Computed values

At the DFT-HSE06 level, HfAu2In (P4/mmm, #123) shows a calculated bandgap of 0.00 eV.

According to DFT-r2SCAN, Cu2Ga2Te3S (C2, #5) has a calculated bandgap of 0.77 eV.

According to DFT-PBEsol, Ba3SrNb2O9 (P-3m1) has a calculated bandgap of 3.06 eV.

According to HISS+SOC, CSi3 (P3m1, #156) has a calculated bandgap of 0.00 eV.

According to DFT-HSE06, K2NaOBr (P4/mmm, #123) has a calculated bandgap of 2.49 eV.

At the DFT-HSE06 level, CrAu4 (I4/m, #87) (remark: not the ground state) shows a calculated bandgap of 0.00 eV.

According to evGW@r²SCAN, GeH3Cl (Cmc21) (at 3 GPa) has a calculated bandgap of 8.14 eV.

According to DFT-r2SCAN, YSc2InN4 (Cmmm) (+1% biaxial strain in the (001) plane) has a calculated bandgap of 1.14 eV.